Simulation summary

Calculations on Zr2Hf3TiO2 (Imm2) with MACE-MPA-0 (machine-learned potential) yield a modulus of rigidity (Hill average) of 51.56 GPa, a Young's modulus (Voigt–Reuss–Hill average) of 138.0 GPa, a maximum zone-centre vibrational frequency of the computational cell of 414.0 cm⁻¹, a mixing energy relative to ZrTi2O and ZrHf2O in the Cmmm structure of -0.468 meV/atom, a Hill-averaged Poisson ratio of 0.338 and a longitudinal wave velocity of the polycrystalline aggregate of 4.622 km/s.
Calculations on AgScS2 (I-42d) with PET-MAD-S 1.6 (machine-learned potential) yield a modulus of rigidity (Hill average) of 7.39 GPa, a Young's modulus (Voigt–Reuss–Hill average) of 21.24 GPa, a single-crystal elastic constant C11 of 61.82 GPa, a single-crystal elastic constant C12 of 51.61 GPa, a single-crystal elastic constant C13 of 53.54 GPa and a single-crystal elastic constant C33 of 64.10 GPa.